tetragonal HfO6PbSrTi (space group I-4); MS2 (remark: doubtful); conduction-band effective mass 0.85 m_0
tetragonal GeN4Sn2 (space group I-42d); PBEsol; conduction-band effective mass 0.10 m_0
MgZnSe2 (space group P63mc); PBE+D3(BJ); conduction-band effective mass 0.13 m_0
1T-hafnium(IV) sulfide, 2D slab, 2 layers; PBE+D3(BJ); conduction-band effective mass 0.43 m_0
trigonal As3BrCa6Cl2 (space group P31m); MS2; conduction-band effective mass 0.34 m_0
tetragonal Ge2HfO8Zr (space group I-4); PBEsol; conduction-band effective mass 0.84 m_0
tetragonal lithium metagallate (LiGaO2) (space group P4_12_12); LDA; conduction-band effective mass 0.40 m_0
tetragonal O8SiSnTiZr (space group I-4m2); PBE (remark: doubtful); conduction-band effective mass 2.79 m_0
triclinic H5O10P3 (space group P-1); LDA; conduction-band effective mass 0.58 m_0
2H-WTe2 (space group P63/mmc); MS2; conduction-band effective mass 0.42 m_0
Al4Ta3NbO16 (space group Immm); PBEsol; conduction-band effective mass 0.86 m_0
tetragonal ClCsI2Pb (space group P4/mmm); rSCAN; conduction-band effective mass 0.19 m_0
orthorhombic B3Ca2LiMg2N6 (space group Fmmm); r2SCAN; conduction-band effective mass 0.40 m_0
trigonal H2O6V2Zr (space group P-3m1); PBE+D3(BJ); conduction-band effective mass 1.54 m_0
BiOI (space group Pnma); PBEsol; conduction-band effective mass 0.45 m_0
orthorhombic CaCdO4Zn2 (space group Amm2); PBEsol; conduction-band effective mass 0.20 m_0
monoclinic lithium metatantalate (LiTaO3) (space group C2/m); r2SCAN; conduction-band effective mass 1.32 m_0
Mo2S3SeTe4W2, 2D slab; PBEsol; conduction-band effective mass 0.54 m_0
Ga2AlPAs2 (space group P3m1); PBEsol+D3; conduction-band effective mass 0.07 m_0
cubic ordered AlAs0.25P0.75 (space group P-43m); RPBE; conduction-band effective mass 0.31 m_0
rhombohedral Al3AsInSb3 (space group R3m); PBEsol; conduction-band effective mass 0.14 m_0
Sc2TaNbO8 (space group C2); r2SCAN; conduction-band effective mass 2.35 m_0
orthorhombic plumbous oxide; PBE+D3(BJ); conduction-band effective mass 0.32 m_0
monoclinic ordered Mg0.25Zn0.75O (space group Pm); LDA; conduction-band effective mass 0.22 m_0
orthorhombic ordered InTe0.5S0.5 (space group Pmn2_1); PBEsol (remark: doubtful); conduction-band effective mass 0.39 m_0
rhombohedral ordered CdI1.5Cl0.5 (space group R-3m), 2D slab, 2 layers; MS2; conduction-band effective mass 0.45 m_0
monoclinic BaO6SrTe2 (space group Pm); PBEsol; conduction-band effective mass 1.64 m_0
orthorhombic BrCd3Cl3F2 (space group Fmm2); PBEsol+D3(BJ); conduction-band effective mass 0.31 m_0
MgH2WO5 (space group P-1); PBEsol (remark: doubtful); conduction-band effective mass 3.62 m_0
triclinic C10GeSi8Sn (space group P1); GFN1-xTB (tight binding) (remark: doubtful); conduction-band effective mass 0.42 m_0
orthorhombic CdNa2O4Si (space group Pmm2); PBEsol; conduction-band effective mass 0.27 m_0
monoclinic Al2GaInS4Se2 (space group Pm); PBEsol; conduction-band effective mass 0.33 m_0